{"compound": "BiSbTe3", "system": "sheet, -0.5% biaxial strain in its plane", "method": "PBE", "E_vac − E_VBM [eV]": 5.1}
{"compound": "ZrMo₂O₈", "system": "two-dimensional structure, +1% biaxial strain in its plane", "method": "r2SCAN", "E_vac − E_VBM [eV]": 9.2}
{"compound": "W₃S₄Se₂", "system": "two-dimensional structure, -1.2% biaxial strain in its plane", "method": "LDA", "remark": "doubtful", "E_vac − E_VBM [eV]": 5.5}
{"compound": "Al₂TeSe", "system": "two-dimensional structure", "method": "PBE", "remark": "doubtful", "E_vac − E_VBM [eV]": 5.3}
{"compound": "Bi₃SbTe₆", "system": "two-dimensional structure, +2.4% uniaxial strain along a shortest lattice vector, other dimensions held", "method": "PBE", "E_vac − E_VBM [eV]": 5.3}
{"compound": "Bi₃SbSe₆", "system": "two-dimensional structure, +2% uniaxial strain in its plane, at right angles to a shortest lattice vector", "method": "PBE", "E_vac − E_VBM [eV]": 5.5}
{"compound": "ScTeCl", "system": "two-dimensional structure", "method": "HSE06", "E_vac − E_VBM [eV]": 7.5}
{"compound": "W₂MoS₆", "system": "two-dimensional structure", "method": "LDA", "E_vac − E_VBM [eV]": 6.0}